| Compound | Symmetry | Functional | Remark | Energy of mixing from BaSrO2 and BaCaO2 in the P-6m2 structure [meV/atom] |
|---|---|---|---|---|
| hexagonal Ba3 Ca2 O6 Sr1 | No. 189 | HSEsol | doubtful: it includes the strain energy of another functional's geometry | 3.282 |